First-principles data

* monoclinic NaHSeO<sub>4</sub> (P2<sub>1</sub>/c), on the lattice of NaHSO4: SCAN m<sub>e</sub>* 0.61 m0
* rhombohedral Ge<sub>5</sub>Si<sub>9</sub> (R3m), -1.5% uniaxial strain along [0001]: GFN1-xTB (tight binding) (remark: doubtful: the gap is so narrow that the bands may be inverted) m<sub>e</sub>* 0.33 m0
* monoclinic ordered PbSe<sub>0.5</sub>Te<sub>0.5</sub> (Pm): GGA-PBE (remark: doubtful) m<sub>e</sub>* 0.15 m0
* hexagonal Y<sub>2</sub>O<sub>2</sub>S (P-3m1), +2% biaxial strain in the (11-20) plane: DFT-LDA m<sub>e</sub>* 0.67 m0
* rhombohedral SnSi<sub>5</sub>C<sub>6</sub> (R3): revTPSS m<sub>e</sub>* 0.37 m0
* monoclinic Li<sub>2</sub>AsPS<sub>6</sub> (Cm), +2% biaxial strain in the (100) plane: GGA-PBE m<sub>e</sub>* 2.17 m0
* orthorhombic NaTaO<sub>3</sub> (Pnma): r2SCAN meta-GGA m<sub>e</sub>* 1.43 m0
* TlKAs2F12 (P-1): AM05 m<sub>e</sub>* 0.95 m0
* zinc-blende CdS (F-43m): DFT-LDA m<sub>e</sub>* 0.10 m0 [measured: CdS (phase not stated): electron mass = 0.21 m_e (weighted average over directions)]
* YB3O6 (Ibam), -2.4% biaxial strain in the (100) plane: GGA-PBEsol m<sub>e</sub>* 0.81 m0
* monoclinic SiO<sub>2</sub> (Cc), at 4 GPa: PBE+D3(BJ) m<sub>e</sub>* 0.52 m0 [measured: SiO2 (amorphous): electron mass = 0.5 m_e (film, tunnelling effective mass, thermally grown thin oxide, Fowler-Nordheim tunnelling)]
* KAuCl2 (Amm2): revPBE m<sub>e</sub>* 0.34 m0